First-principles data

When an O atom (of a hydroxyl; neighbours Zn at 2.03 Å (which has 4 O), In at 2.16 Å (5 O); H at 1.018 Å; 1.02 Å from the defect) at interstitial H (charge -1; as a hydroxyl; nearest metals Zn at 2.3 Å, In at 2.6 Å, In at 2.8 Å, Zn at 2.9 Å and In at 2.9 Å) in amorphous In-Ga-Zn oxide (In:Ga:Zn = 5:1:6) is calculated with LAK ΔSCF on r2SCAN geometries (remark: a learned potential made the glass; it may ionize in a larger cell; metals trap two of the electrons, and in HSE06 such forms are almost never as stable as charge +1; without the cell's charged background, about 0.2 eV higher per unit of positive charge), the XPS chemical shift ΔEb of the O 1s level relative to its mean in the defect-free film is 0.92 eV.